DD-PBE0 on HSE06 geometries run on HfZrO4 (Pc), Al on Hf's site next to W on Hf's site, polar orthorhombic phase, Hf and Zr in alternate (001) planes, charge -1, spin 1, about C1 symmetry, nucleus: O with 1 W at 2.09 Å, 2 Zr at 2.14 to 2.29 Å and 1 Hf at 2.25 Å, 2.09 Å from the atom with the most spin finished: a_iso(¹⁷O) = 1.29 MHz, uniaxial hyperfine constant b of the oxygen-17 nucleus (A∥ = a + 2b) = 1.98 MHz, local spin population from Voronoi analysis = 0.066 electrons
r²SCAN on HSE06 geometries run on rutile stannic oxide, Co dopant on a Sn site, charge -1, spin 2, about D2h symmetry, nucleus: O with 1 Co at 2.01 Å and 2 Sn at 2.05 Å, 2.01 Å from the atom with the most spin, mean of 2 alike (remark: in a test radical the isotropic part was over 25% off the all-electron value) finished: a_iso(¹⁷O) = -20.8 MHz, uniaxial hyperfine constant b of the oxygen-17 nucleus (A∥ = a + 2b) = -3.18 MHz
DFT-HSE06 run on o-hafnium dioxide (#29), O-Ti pair (O_i–Ti_Hf), charge +1, spin 1/2, about C1 symmetry, nucleus: O with 1 O at 1.31 Å, 1 Ti at 2.16 Å and 1 Hf at 2.22 Å, part of the defect and with the most spin (remark: this charge is never the stable one; the electron may be partly the host's own) finished: a_iso(¹⁷O) = -44.4 MHz, uniaxial hyperfine constant b of the oxygen-17 nucleus (A∥ = a + 2b) = -90.0 MHz, local spin population from Voronoi analysis = 0.500 electrons, PAW-sphere s spin population of the atom = 0.008 electrons, PAW-sphere p spin population of the atom = 0.430 electrons
PBEsol on HSE06 geometries run on cubic MgO (magnesia) (#225), N-Li pair (N_O–Li_Mg), charge +3, spin 1/2, about Cs symmetry, nucleus: O with 1 N at 1.36 Å and 4 Mg at 2.13 to 2.41 Å, 1.36 Å from the atom with the most spin, mean of 2 alike finished: a_iso(¹⁷O) = -8.51 MHz, uniaxial hyperfine constant b of the oxygen-17 nucleus (A∥ = a + 2b) = -29.2 MHz, C_Q(¹⁷O) = -11.7 MHz, local spin population from Voronoi analysis = 0.166 electrons
PBEsol on HSE06 geometries run on β-Ga2O3 (C2/m), Li on Ga's site next to Sn on Ga's site, charge 0, spin 1/2, on the Ga site with 6 O at a mean 2.00 Å and the Ga site with 6 O at a mean 2.00 Å, about C1 symmetry, nucleus: O with 3 Ga at 1.84 to 1.96 Å, 2.98 Å from the atom with the most spin finished: a_iso(¹⁷O) = -5.59 MHz, uniaxial hyperfine constant b of the oxygen-17 nucleus (A∥ = a + 2b) = -8.64 MHz, C_Q(¹⁷O) = 4.18 MHz, local spin population from Voronoi analysis = 0.054 electrons
DD-PBE0 on HSE06 geometries run on baddeleyite (zirconium oxide), Sr-C pair (Sr_Zr–C_O), charge -1, spin 1/2, on the O site with 3 Zr at a mean 2.09 Å, about C1 symmetry, nucleus: O with 1 C at 1.44 Å and 3 Zr at 2.22 to 2.25 Å, 1.44 Å from the atom with the most spin finished: a_iso(¹⁷O) = -8.96 MHz, uniaxial hyperfine constant b of the oxygen-17 nucleus (A∥ = a + 2b) = -12.1 MHz, C_Q(¹⁷O) = -6.80 MHz, local spin population from Voronoi analysis = 0.075 electrons
PBEsol on HSE06 geometries run on quartz (silicon dioxide) (#154), Ag dopant on a Si site, charge +1, spin 1, about C1 symmetry, nucleus: O with 1 Si at 1.70 Å and 1 Ag at 2.23 Å, 2.94 Å from the atom with the most spin (remark: a lower, rearranged state exists; may be spin-contaminated) finished: a_iso(¹⁷O) = -6.27 MHz, uniaxial hyperfine constant b of the oxygen-17 nucleus (A∥ = a + 2b) = -25.4 MHz, C_Q(¹⁷O) = 1.44 MHz, local spin population from Voronoi analysis = 0.572 electrons
r²SCAN on HSE06 geometries run on α-aluminium oxide, vacancy-Ga pair (Vac_Al–Ga_Al), charge -1, spin 1, about C1 symmetry, nucleus: O with 4 Al at 1.86 to 2.01 Å, 2.5 Å from the atom with the most spin (remark: in a test radical the isotropic part was over 25% off the all-electron value) finished: a_iso(¹⁷O) = -10.3 MHz, uniaxial hyperfine constant b of the oxygen-17 nucleus (A∥ = a + 2b) = -10.2 MHz
r²SCAN on HSE06 geometries run on cubic Y2O3 (Ia-3), Zr on Y's site next to interstitial O, charge 0, spin 1/2, on the Y site with 6 O at a mean 2.28 Å, about C1 symmetry, nucleus: O with 1 Zr at 2.15 Å and 3 Y at 2.22 to 2.34 Å, 2.51 Å from the atom with the most spin (remark: this charge is never the stable one; in a test radical the isotropic part was over 25% off the all-electron value) finished: a_iso(¹⁷O) = -4.93 MHz, uniaxial hyperfine constant b of the oxygen-17 nucleus (A∥ = a + 2b) = -4.47 MHz
r²SCAN on HSE06 geometries run on anatase titania (#141), Co dopant on a Ti site, charge +1, spin 1, about Cs symmetry, nucleus: O with 1 Co at 1.90 Å and 2 Ti at 1.92 to 1.98 Å, 1.9 Å from the atom with the most spin, mean of 2 alike (remark: a lower, rearranged state exists; in a test radical the isotropic part was over 25% off the all-electron value) finished: a_iso(¹⁷O) = -0.28 MHz, uniaxial hyperfine constant b of the oxygen-17 nucleus (A∥ = a + 2b) = 1.62 MHz
PBEsol on HSE06 geometries run on zircon-type hafnium orthosilicate, Sc dopant on a Hf site, charge 0, spin 1/2, about C1 symmetry, nucleus: O with 1 Si at 1.65 Å and 2 Hf at 2.18 to 2.27 Å, 2.45 Å from the atom with the most spin (remark: a lower, rearranged state exists) finished: a_iso(¹⁷O) = -17.7 MHz, uniaxial hyperfine constant b of the oxygen-17 nucleus (A∥ = a + 2b) = -28.6 MHz, C_Q(¹⁷O) = 2.36 MHz, local spin population from Voronoi analysis = 0.181 electrons
DD-PBE0 on HSE06 geometries run on hexagonal lanthanum(III) oxide, Cu dopant on a La site, charge -1, spin 1/2, about Cs symmetry, nucleus: O with 1 Cu at 2.12 Å and 5 La at 2.63 to 2.94 Å, 2.12 Å from the atom with the most spin finished: a_iso(¹⁷O) = -37.3 MHz, uniaxial hyperfine constant b of the oxygen-17 nucleus (A∥ = a + 2b) = -17.6 MHz, C_Q(¹⁷O) = -3.58 MHz, local spin population from Voronoi analysis = 0.105 electrons
DD-PBE0 on HSE06 geometries run on wurtzite ZnO (P63mc), Ag on Zn's site next to Mg on Zn's site, charge 0, spin 1/2, about C1 symmetry, nucleus: O with 4 Zn at 1.98 to 2.00 Å, 3.05 Å from the atom with the most spin finished: a_iso(¹⁷O) = -4.21 MHz, uniaxial hyperfine constant b of the oxygen-17 nucleus (A∥ = a + 2b) = -2.03 MHz, C_Q(¹⁷O) = 0.60 MHz, local spin population from Voronoi analysis = 0.011 electrons
r²SCAN on HSE06 geometries run on α-quartz germanium oxide (#152), N-Al pair (N_O–Al_Ge), charge +1, spin 1/2, about C1 symmetry, nucleus: O with 1 Al at 1.70 Å and 1 Ge at 1.71 Å, 2.56 Å from the atom with the most spin (remark: in a test radical the isotropic part was over 25% off the all-electron value) finished: a_iso(¹⁷O) = -20.8 MHz, uniaxial hyperfine constant b of the oxygen-17 nucleus (A∥ = a + 2b) = -2.93 MHz
DD-PBE0 on HSE06 geometries run on bixbyite In2O3 (Ia-3), Mg on In's site next to Ti on In's site, charge +1, spin 1/2, on the In site with 6 O at a mean 2.18 Å and the In site with 6 O at a mean 2.19 Å, about C1 symmetry, nucleus: O with 1 Ti at 1.93 Å and 3 In at 2.32 to 2.48 Å, 2.25 Å from the atom with the most spin (remark: a lower, rearranged state exists) finished: a_iso(¹⁷O) = -48.2 MHz, uniaxial hyperfine constant b of the oxygen-17 nucleus (A∥ = a + 2b) = -49.9 MHz, C_Q(¹⁷O) = -3.96 MHz, local spin population from Voronoi analysis = 0.307 electrons